With v2-sregTM, we obtain for La2BiO2 (space group I4/mmm, no. 139) (+1.6% biaxial strain in the (001) plane, other dimensions held) an electronic DOS in a window of about ±0.2 eV centered on the Fermi energy of 0.167 states/eV per atom. With hybrid DFT (HSE06), we obtain for YPtAuAg (space group I-4m2) (+1% uniaxial strain along [001]) an electronic DOS in a window of about ±0.2 eV centered on the Fermi energy of 0.297 states/eV per atom, an average electron speed at the Fermi level of 6.999 10⁵ m/s, a strain energy of 0.783 meV/atom and a uniaxial stress σ (positive in tension) of 1.336 GPa. With LAK, we obtain for Au2Sb (space group Fm-3m, no. 225) an electronic DOS in a window of about ±0.2 eV centered on the Fermi energy of 0.349 states/eV per atom and an average electron speed at the Fermi level of 8.388 10⁵ m/s. With PBEsol+SOC, we obtain for Ta3Co2Cu (space group P-3m1, no. 164) an electronic DOS in a window of about ±0.2 eV centered on the Fermi energy of 0.808 states/eV per atom. Calculations on ordered Ca2Pd2Zn0.5Hg0.5 (space group C2/m, no. 12) with DFT (r2SCAN) yield an electronic DOS in a window of about ±0.2 eV centered on the Fermi energy of 0.404 states/eV per atom. Calculations on Ca4Au (space group Pm-3m, no. 221) with DFT (PBEsol) yield an electronic DOS in a window of about ±0.2 eV centered on the Fermi energy of 1.033 states/eV per atom, an intraband plasma frequency ωp (isotropic average) of 3.196 eV and a direction-averaged ρλ of 24.16 10⁻¹⁶ Ω m². Calculations on NiAuIn (space group Imma, no. 74) with BLYP yield an electronic DOS in a window of about ±0.2 eV centered on the Fermi energy of 0.381 states/eV per atom. Calculations on V4GaC2As (space group P-6m2, no. 187) with DFT (PBEsol) yield an electronic DOS in a window of about ±0.2 eV centered on the Fermi energy of 0.549 states/eV per atom, a polycrystalline shear modulus in the Voigt-Reuss-Hill approximation of 130.6 GPa, a modulus of elasticity (Hill average) of 322.2 GPa, a single-crystal elastic constant C11 of 348.6 GPa, a single-crystal elastic constant C12 of 103.3 GPa and a single-crystal elastic constant C13 of 144.3 GPa.